Calculated properties

tetragonal LaNbO8Si2 in I-4m2
functional: WC
remark: doubtful: it includes the strain energy of another functional's geometry
ΔHf: -2.81 eV per atom